## Ca2Mg3Ga (R-3m), neutral Mg vacancy, 24-atom cell, from the pure elements
PBEsol results
defect formation enthalpy ΔH_f: 1.0 eV

## TiMnIrZn (F4̄3m, No. 216)
LDA results
N(E) within ~0.2 eV of E_F: 1.115 states/eV per atom
⟨v_F⟩: 1.554 10⁵ m/s
spin polarization near E_F: -84.47 %
largest on-site spin moment: 2.223 μ_B

## Hf2NbTi2C5 (R-3m), V substituting for Ti, 1 in 8
HSE06 results
remark: doubtful: it includes the strain energy of another functional's geometry
substitution energy: 1.3 eV

## ordered Zr₀.₅Ti₂.₅GaC (Amm2, No. 38)
HSE06 results
V/N: 15 Å³ per atom

## Zr₃Ti₂Ir₃ (P6₃/mcm, No. 193), Fe_Ir center, Fe doping level: 16.7%
r²SCAN-L results
N(E) within ~0.4 eV of E_F: 1.007 states/eV per atom

## B2 zirconium cobalt (Pm3̄m, No. 221), V_Co (q = 0) center, supercell of 32 atoms
r2SCAN results
remark: not the ground state
N(E) within ~0.4 eV of E_F: 0.622 states/eV per atom
spin polarization near E_F: 53.83 %
net spin magnetisation per cell: 13.66 μ_B
largest on-site spin moment: 1.521 μ_B

## CdHg₂S₃ (Cc, No. 9), P_S center (site 3 of 3), 1 of 18 replaced
PET-MAD-S 1.6 (machine-learned potential) results
substitution energy: 1.3 eV

## Mg3PtAl3Ge2 (P-62m), Si substituting for Ge, 1 in 6
LDA results
remark: doubtful: it includes the strain energy of another functional's geometry
substitution energy: 0.3 eV